compound	case	theory	remark	result
reconstructed amorphous Al$_{2}$O$_{3}$ with F	recoil ejection of AlF from the surface, E$_{kick}$ = 21.05 eV away from the surface along its normal, on AlF as a whole incl. bridging ligands, single run, 4 Al-O, 1 Al-F and 1 F-Al anchoring bonds, Al 2.99 Å below the topmost atom, 1.11 nm² cell, 0 K	r2SCAN molecular dynamics	a learned potential made the glass	ΔE$_{pot}$(t = 5.82 fs) 1.81 eV; ΔE$_{pot}$(t = 12.01 fs) 4.57 eV; ΔE$_{pot}$(t = 17.57 fs) 6.50 eV; ΔE$_{pot}$(t = 24.92 fs) 8.61 eV; ΔE$_{pot}$(t = 33.44 fs) 10.26 eV; ΔE$_{pot}$(t = 44.22 fs) 11.99 eV
initially bare Al(111), then modified (added F: 7.3 per nm²)	recoil ejection of AlF from the surface, kick along the outward normal to the group AlF as a whole, which has 3 Al-F bonds to the surface and whose Al lies 1.58 Å below the highest atom, 0.83 nm² cell at 0 K, one trajectory after a recoil of 9.413 eV	r2SCAN molecular dynamics	-	ΔE$_{pot}$(t = 129.48 fs) 7.13 eV
fluorinated monoclinic HfO2(-111), with 18.3 F per nm²	one impact of a neutral 25 eV Ar atom, incident at 30° from the normal, on a line that passes 1.72 Å from F 1.0 Å above the top and 1.09 Å from Hf 0.5 Å below the top, slab at 0 K, depths below the host's highest atom, negative above it	r2SCAN molecular dynamics	one trajectory, not a mean	ΔE$_{pot}$(t = 1.2 fs) -0.02 eV; ΔE$_{pot}$(t = 7.1 fs) 0.06 eV; ΔE$_{pot}$(t = 13 fs) 0.61 eV; ΔE$_{pot}$(t = 19 fs) 1.92 eV; ΔE$_{pot}$(t = 25.1 fs) 2.75 eV; ΔE$_{pot}$(t = 31.5 fs) 7.30 eV
initially bare wurtzite ZnO(10-10), then modified (O replaced by 2 Cl: 1.5 per nm²)	recoil ejection of Zn from the surface, kick along the outward normal to the Zn atom, which has 2 Zn-O and 2 Zn-Cl bonds to the surface and lies 2.85 Å below the highest atom, 1.34 nm² cell at 0 K, one trajectory after a recoil of 13.85 eV	r2SCAN molecular dynamics	-	ΔE$_{pot}$(t = 8.43 fs) 1.06 eV; ΔE$_{pot}$(t = 17.53 fs) 2.31 eV; ΔE$_{pot}$(t = 25.57 fs) 2.04 eV; ΔE$_{pot}$(t = 35.45 fs) 2.45 eV; ΔE$_{pot}$(t = 45.85 fs) 4.09 eV; ΔE$_{pot}$(t = 55.38 fs) 4.99 eV
α-quartz SiO2(0001) with 9.7 geminal silanols per nm², after adding 2.8 HCl per nm²	one impact of a neutral 25 eV Ar atom, incident along the normal, on a line that passes 1.88 Å from Cl 2.1 Å above the top and 0.48 Å from H 0.6 Å above the top, slab at 0 K, depths below the host's highest atom, negative above it	r2SCAN molecular dynamics	the total energy wasn't well conserved; one trajectory, not a mean	ΔE$_{pot}$(t = 39 fs) 6.60 eV; ΔE$_{pot}$(t = 41.3 fs) 7.74 eV; ΔE$_{pot}$(t = 87.5 fs) 13.61 eV; ΔE$_{pot}$(t = 157.7 fs) 13.50 eV; ΔE$_{pot}$(t = 232.4 fs) 9.69 eV; ΔE$_{pot}$(t = 324.6 fs) 6.65 eV
clean Mo(110) surface after addition of 1.2 Br/nm²	recoil ejection of Br from the surface, 4.379 eV Br recoil perpendicular to and away from the surface, outermost site, 3 Br–Mo surface bonds, cell area 0.84 nm², 0 K, one run	r2SCAN molecular dynamics	-	ΔE$_{pot}$(t = 16.61 fs) 0.61 eV; ΔE$_{pot}$(t = 35.69 fs) 1.57 eV; ΔE$_{pot}$(t = 54.23 fs) 2.27 eV; ΔE$_{pot}$(t = 80.84 fs) 2.96 eV; ΔE$_{pot}$(t = 113.35 fs) 3.39 eV; ΔE$_{pot}$(t = 149.35 fs) 3.58 eV
HBr/Si(100) at a coverage of 0.8 HBr per nm² (starting from the clean p(2×2) buckled-dimer surface)	recoil ejection of H from the surface, individual trajectory of hydrogen recoiling perpendicularly outward from 0.63 Å below the slab's highest atom, initial kinetic energy 3.687 eV, 1 H–Si bond to the surface, 0 K, 1.18 nm² cell	r2SCAN molecular dynamics	-	ΔE$_{pot}$(t = 2.14 fs) 1.10 eV; ΔE$_{pot}$(t = 4.96 fs) 2.49 eV; ΔE$_{pot}$(t = 9.22 fs) 3.11 eV; ΔE$_{pot}$(t = 15.28 fs) 3.36 eV
reconstructed, unterminated β-Si$_{3}$N$_{4}$(0001) slab	one impact of a neutral 25 eV C atom, normal impact, in-plane distance from the aim point 1.78 Å for N (depth 0.8 Å) and 0.46 Å for Si (depth 1.9 Å), sample at 0 K, depths referenced to the topmost host atom, negative outward	r2SCAN molecular dynamics	one trajectory, not a mean	ΔE$_{pot}$(t = 20.5 fs) 7.93 eV; ΔE$_{pot}$(t = 26.3 fs) 6.70 eV; ΔE$_{pot}$(t = 74.5 fs) 4.97 eV; ΔE$_{pot}$(t = 171.4 fs) 3.32 eV; ΔE$_{pot}$(t = 292.5 fs) 0.32 eV; ΔE$_{pot}$(t = 450.8 fs) -2.01 eV